Computed values

When ScCuSSe (C2/m, No. 12) is calculated with PET-OMAD-S (machine-learned potential), the ΔE_f is -1.2 eV/atom.
When Cu3ZnAl2 (Imma, No. 74) is calculated with MACE-MPA-0 (machine-learned potential), the ΔE_f is -0.2 eV/atom.
We ran r2SCAN on Ag3Cd2AsO6 (C2/m, No. 12) and found that its ΔE_f is -0.9 eV/atom.
When AgNaIn2S4 (I-42m) is calculated with LDA (remark: doubtful: it includes the strain energy of another functional's geometry), the ΔE_f is -0.7 eV/atom.
We ran vdW-DF3-opt1 on Pd2S3 (R-3m) and found that its ΔE_f is -0.3 eV/atom.
We ran HSE06 on A15 Cr3Os (remark: doubtful: it includes the strain energy of another functional's geometry) and found that its ΔE_f is 0.9 eV/atom.
When Hg3Ga2O6 (R-3c, No. 167) is calculated with r2SCAN, the ΔE_f is -0.9 eV/atom.
We ran r2SCAN+rVV10 on MoSn2S5Se (P3m1, No. 156) and found that its ΔE_f is -0.5 eV/atom.
When V6AlSn (Pm-3, No. 200) is calculated with SevenNet-0 (machine-learned potential), the ΔE_f is -0.1 eV/atom.
When ScZrSnN (P-6m2, No. 187) is calculated with TM (remark: doubtful: it includes the strain energy of another functional's geometry), the ΔE_f is -1.4 eV/atom.
We ran r2SCAN on MgAg2GeSe4 (I-42m) and found that its ΔE_f is -0.5 eV/atom.
When Au2Ni2SnBi (Cmcm, No. 63) is calculated with PBEsol, the ΔE_f is -0.1 eV/atom.
We ran MS2 on ZrIn6 (Fm-3m, No. 225) (remark: doubtful: it includes the strain energy of another functional's geometry) and found that its ΔE_f is -0.1 eV/atom.
When Mg2BiSbN4 (Pmn2_1, No. 31) is calculated with vdW-DF-cx (remark: doubtful: it includes the strain energy of another functional's geometry), the ΔE_f is -0.2 eV/atom.
We ran LDA on Sr2VO3 (C2/m, No. 12) (remark: doubtful: it includes the strain energy of another functional's geometry) and found that its ΔE_f is -2.6 eV/atom.
When YZnPTe (R-3m, No. 166) is calculated with rev-vdW-DF2, the ΔE_f is -0.9 eV/atom.